DFT results

| crystal | space group | theory | result |
|---|---|---|---|
| Ag2 Al2 S1 Te3 | No. 5 | r2SCAN + SOC | magnitude of the valence-band spin splitting 13 meV; linear-in-k valence-band spin-splitting parameter 0.36 eV Å; conduction-band spin splitting Δ_c 0.00 meV; conduction band spin splitting parameter α_c 0.13 eV Å |
| F5 Hf1 K1 O1 Rb2 | No. 107 | r2SCAN + SOC | magnitude of the valence-band spin splitting 0.00 meV; conduction-band spin splitting Δ_c 0.00 meV |
| Tl2AmP4O12 | I-4 | r²SCAN | separation of the two highest valence bands in the VBM spin channel 0.05 eV |
| C12H16Br2N2Na2O7S2 | C2 | r²SCAN | r2SCAN band gap before spin-orbit correction 3.53 eV |
| C8H18O4S4 | C2/c | r2SCAN+rVV10 | mean Bader basin volume V_Bader of C 9.0 Å³; mean Bader basin volume V_Bader of H 6.5 Å³; mean Bader basin volume V_Bader of O 18.3 Å³; mean Bader basin volume V_Bader of S 16.5 Å³ |
| Ag4 Ca2 Sr3 | No. 12 | r²SCAN | PDOS(E_F) of strontium 4d orbitals per eV per atom of Sr 0.69; PDOS(E_F) of calcium 3d orbitals per eV per atom of Ca 0.64; PDOS(E_F) of silver 4d orbitals per eV per atom of Ag 0.026 |
| O4 Rb1 Si1 Y1 | No. 11 | HSE | calculated bandgap energy 6.24 eV |
| Li1 Pt1 Sn1 Y1 | No. 216 | r²SCAN | bulk modulus 102 GPa |
| In5 La4 Ru2 | No. 10 | r²SCAN | indium 5s occupation number per atom 1.2; barycentre of the filled part of the In 5s band referenced to the Fermi energy -5.32 eV; indium 5p occupation number per atom 1.9; barycentre of the filled part of the In 5p band referenced to the Fermi energy -2.07 eV |
| Ce1 Os1 P2 | No. 166 | r²SCAN | energy above the convex hull 74 meV atom⁻¹; cohesive energy E_c 5.75 eV/atom; crystallographic density D_x 9.29 g/cm^3; DFT+SOC formation energy -1.032 eV/atom |
| Mn1 S4 Zr2 | No. 8 | r²SCAN | D(E_F) 0.24 per eV per atom |
| Cr1 O4 Re1 | No. 12 | r2SCAN+U | magnetic moment 0.00 μB/atom |